- RbKCu2Se2 [P-3m1]: DFT-r2SCAN (remark: without LO-TO splitting) highest Γ-point phonon frequency 185 cm⁻¹
- MgCd2Te3 [Cmc21]: MACE-MPA-0 (machine-learned potential) enthalpy of formation -0.63 eV per atom
- SrPbAlTaO6 [F-43m]: DFT-HSE06 (remark: doubtful: the cell and its end members may not have kept one structure) formation energy referenced to the Fm-3m phases of Sr2AlTaO6 and Pb2AlTaO6 -0.444 meV per atom
- ZrPt2S2Se4 [C2/m]: HSE06+D3(BJ) electron band mass 0.63 mₑ
- BaCaIr2Ge6 [Amm2], at 3 GPa: DFT-PBEsol density of states N(E) averaged over approximately EF ± 0.2 eV 0.363 states/eV per atom
- BeHg3S4 [P-43m]: DFT-PBEsol lowest zone-centre optic mode frequency (negative when imaginary) 26.10 cm⁻¹, ne − no 0.000
- Ti3GaB [Pm-3m]: DFT-PBEsol G_Hill 101.6 GPa, Hill Young's modulus EH 244.9 GPa, elastic stiffness constant C11 333.0 GPa, elastic stiffness constant C12 40.97 GPa, elastic stiffness constant C44 79.46 GPa, Voigt-Reuss-Hill Poisson ratio ν_VRH 0.205
- chalcopyrite MgSiSb2: DFT-PBEsol V/N 29.9 Å3/atom
- L12 Pt3In [Pm-3m], +1.5% uniaxial strain along [111]: DFT-PBEsol density of states N(E) averaged over approximately EF ± 0.2 eV 0.758 states/eV per atom, Fermi-surface average of vF 3.923 10⁵ m/s, E_strain 2.757 meV per atom, uniaxial stress σ (positive in tension) 3.667 GPa
- BaSrPdAl [R3m]: DFT-PBEsol compression modulus 20 GPa
- Y4Si2N [I4/mmm]: DFT-PBEsol compression modulus 91 GPa
- Zr3Ti3SiAs2 [P-62m]: DFT (LDA) density of states N(E) averaged over approximately EF ± 0.2 eV 0.437 states/eV per atom
- Al2B2P3As [P3m1]: DFT-PBEsol density of states N(E) averaged over approximately EF ± 0.2 eV 0.086 states/eV per atom
- CoNi2Ga3 [P4/mmm], at 2 GPa: SevenNet-0 (machine-learned potential) (remark: without LO-TO splitting) highest Γ-point phonon frequency 227 cm⁻¹
- K2CaSn2S4 [C2/m]: DFT-PBEsol hole effective mass mh* harmonically averaged over directions 0.717 mₑ, G_Hill 11.10 GPa, Hill Young's modulus EH 28.06 GPa, Voigt-Reuss-Hill Poisson ratio ν_VRH 0.264, aggregate compressional wave velocity VP 3.408 km s⁻¹
- CdAl4P4S [R3m]: DFT-PBEsol hole effective mass mh* harmonically averaged over directions 0.412 mₑ, G_Hill 38.75 GPa, Hill Young's modulus EH 100.4 GPa, elastic stiffness constant C11 140.2 GPa, elastic stiffness constant C12 53.97 GPa
- Sc2In2AlN5 [R3m], at 2 GPa: DD-r2SCANH calculated bandgap 3.13 eV
- YAgIn5 [P4/mmm]: PET-OMAD-S (machine-learned potential) lowest zone-centre optic mode frequency (negative when imaginary) 52.75 cm⁻¹
- Ge7S3Se4 [R3m]: DFT-HSE06 enthalpy of formation -0.16 eV per atom
- Cd3Sn3Se5Te [P3m1]: DFT-HSE06 calculated smallest direct gap 1.400 eV
- BaLu2S4 [Fd-3m]: MACE-MPA-0 (machine-learned potential) enthalpy of formation -1.99 eV per atom
- La2ZnPdO6 [R-3]: DFT-PBEsol ΘD (elastic) 379.6 K
- TiNb3B4 [Cm]: DFT-PBEsol enthalpy of formation -0.87 eV per atom
- CdZn4Se4Te [R3m], at 1 GPa: DFT-HSE06 calculated bandgap 0.70 eV
- Y2Se3 [R-3c]: DFT-PBEsol compression modulus 64 GPa
- YLu3Zr2P6 [Amm2]: DFT-PBEsol (remark: doubtful: it relaxed to a cell whose proportions differ from the given one's by over 8%) V/N 19.5 Å3/atom
- SrCdOTe [Cmc2_1]: MACE-MPA-0+D3(BJ) (machine-learned potential) G_Hill 22.00 GPa, Hill Young's modulus EH 56.48 GPa, highest Γ-point phonon frequency of the simulation cell 420.4 cm⁻¹, Voigt-Reuss-Hill Poisson ratio ν_VRH 0.284, aggregate compressional wave velocity VP 3.611 km s⁻¹, transverse sound velocity vt of the polycrystalline aggregate 1.984 km s⁻¹
- Zr2N2S [I4/mmm]: DFT-HSE06 lowest zone-centre optic mode frequency (negative when imaginary) 12.48 cm⁻¹
- Hf2TiSiC4 [P3m1]: HLE17 electron band mass 0.60 mₑ
- Cd6STe5 [P-3m1]: DFT-PBEsol lowest zone-centre optic mode frequency (negative when imaginary) -33.09 cm⁻¹
- NaHSe [Amm2]: PET-OMat-S (machine-learned potential) (remark: doubtful: it includes the strain energy of another functional's geometry) enthalpy of formation -0.56 eV per atom [observed: NaHSe (II, R-3m): formation enthalpy = -27.8 kcal/mol]
- LaRhGa [C2/m]: DFT (LDA) (remark: doubtful: it includes the strain energy of another functional's geometry) enthalpy of formation -0.73 eV per atom